Computed values

CuPt-ordered In0.5Ga0.5P was studied in DFT-PBEsol (remark: doubtful: it includes the strain energy of another functional's geometry), where its formation energy equals -0.26 eV/atom.
ordered Rb0.5Na0.5O (Pmmn, #59) was studied in MACE-MPA-0 (machine-learned potential), where its formation energy equals -1.11 eV/atom.
Within DFT (LDA), SiGeN2O (Cc, #9) (remark: doubtful: it includes the strain energy of another functional's geometry) is found to have a formation energy of -1.34 eV/atom.
zincblende AlP (F-43m, #216) was studied in DFT-PBE, where its formation energy equals -0.64 eV/atom. As measured, AlP (F-43m) has a formation enthalpy of -164.4 kJ/mol (zincblende, 298.15 K).
Within DFT-PBEsol, ordered Si0.5Ge0.5 (R-3m, #166) is found to have a formation energy of 0.02 eV/atom.
Within PET-OMat-S (machine-learned potential), Ti6Ni16Ge7 (Fm-3m, #225) is found to have a formation energy of -0.49 eV/atom.
Within DFT-PBEsol, PtAuSn2 (P-3m1, #164) (remark: doubtful: it includes the strain energy of another functional's geometry) is found to have a formation energy of -0.40 eV/atom.
Ag2Cd (P63/mmc, #194) was studied in DFT-PBE, where its formation energy equals 0.03 eV/atom.
Within DFT (LDA), Sc3GaO6 (R3, #146) (remark: doubtful: it includes the strain energy of another functional's geometry) is found to have a formation energy of -3.44 eV/atom.
MgCdZn3O5 (Cm, #8) was studied in DFT-PBEsol, where its formation energy equals -1.62 eV/atom.
YSc2AlN4 (Cmmm, #65) was studied in DFT-PBE, where its formation energy equals -1.56 eV/atom.
Hf2ZrC2N (C2/m, #12) was studied in DFT-r2SCAN, where its formation energy equals -1.49 eV/atom.
ordered Zr0.25Ti0.75O2 (Cm, #8) was studied in DFT-r2SCAN (remark: doubtful: it includes the strain energy of another functional's geometry), where its formation energy equals -3.42 eV/atom.
ordered ZnS0.8Se0.2 (R3m, #160) was studied in PET-MAD-S 1.6 (machine-learned potential), where its formation energy equals -0.99 eV/atom.
Sb2Ge2Se5 (P-3m1) was studied in PBE+rVV10L, where its formation energy equals -0.27 eV/atom.
ordered Hg0.5Zn0.5S (P3m1, #156) was studied in PET-OMat-S (machine-learned potential), where its formation energy equals -0.43 eV/atom.